Computed values

Task: estimate the r2SCAN+rVV10//rev-vdW-DF2 result for the dissociation of adsorbed RuCl(CO)2 into adsorbed RuCl(CO) and CO on the Al-terminated RuAl(100) surface (remark: the same calculation in rev-vdW-DF2 missed its lab check).
Answer: activation energy from the adsorbed reactant 1.69 eV

Q: What does ωB97M-V/SMD//B3LYP-D4 with no outer waters give for [WO2(C6H4O2)(OH)(H2O)]⁻(aq) (distorted octahedral, singlet, ligand bound by 2 phenolic O; ligand, in any protonation state: catecholate)?
A: The intrinsic atomic orbital partial charge on tungsten is 2.04 e, the intrinsic atomic orbital charge on the catecholate ligand is -1.16 e, the partial charge on the hydroxide ligand from intrinsic atomic orbital analysis is -0.44 e, the average oxo ligand charge (IAO) is -0.77 e, the total IAO partial charge of the H₂O ligand is 0.10 e and the IAO charge on the most positive H is 0.426 e.

Task: estimate the rev-vdW-DF2 result for the surface reaction Zn(C2H5)Cl_ads → Zn(C2H5)_ads + Cl_ads on single-crystal Ir(111) (remark: this method missed its lab check; a bond is so stretched that an adsorbate may be little more than its pieces).
Answer: activation energy from the adsorbed reactant 0.04 eV

Q: What does optB88-vdW//r2SCAN+rVV10 give for the reaction HfCp(NMe2)3 → C11H22HfN3* + H* (by C-H scission; HfCp(NMe2)3 = (cyclopentadienyl)tris(dimethylamido)hafnium) at a full inhibitor layer of acetylacetone (enol) (bound by Hacac → C5H7O2* + ½ H2; 2.7 per nm²) on clean tungsten (110) surface (simulation cell cross-section 1.48 nm²) (remark: not checked against measurements)?
A: The TS energy relative to separated reactants is 1.44 eV, the reaction barrier from the adsorbed state is 2.41 eV and the ETS(inhibited) − ETS(uninhibited), each at its best site is 3.96 eV.